First-principles data

When a substrate-free layer, 2.94 nm thick, parallel to the (110) plane of molybdenum disilicide (I4/mmm, No. 139) (13 atomic planes, ordered array of 5.6 O adatoms per nm² on the upper surface) is calculated with r2SCAN meta-GGA, the relaxed d_1,2 (top layer = 1) is 2.229 Å, the relaxed d_2,3 (top layer = 1) is 2.265 Å and the relaxed d_3,4 (top layer = 1) is 2.264 Å.
When a substrate-free layer, 3.07 nm thick, parallel to the (111) plane of scandium trialuminide (Pm-3m, No. 221) (13 atomic planes, ordered array of 3.5 O adatoms per nm² on the upper surface) is calculated with r2SCAN meta-GGA, the relaxed d_1,2 (top layer = 1) is 2.455 Å, the relaxed d_2,3 (top layer = 1) is 2.381 Å and the relaxed d_3,4 (top layer = 1) is 2.365 Å.
When a substrate-free layer, 3.09 nm thick, parallel to the (100) plane of osmium monosilicide (Pm-3m, No. 221) (21-layer slab, Si-terminated on both sides) is calculated with r2SCAN meta-GGA (remark: magnetic here, unlike the bulk, perhaps spuriously), the relaxed d_1,2 (top layer = 1) is 1.483 Å, the relaxed d_2,3 (top layer = 1) is 1.439 Å and the relaxed d_3,4 (top layer = 1) is 1.502 Å.
We ran r2SCAN meta-GGA on a substrate-free layer, 0.64 nm thick, parallel to the (111) plane of tantalum nitride (Fm-3m, No. 225) (5-layer slab, Ta-terminated on both sides) and found that its relaxed d_1,2 (top layer = 1) is 1.237 Å, its relaxed d_2,3 (top layer = 1) is 1.254 Å and its relaxed d_3,4 (top layer = 1) is 1.254 Å.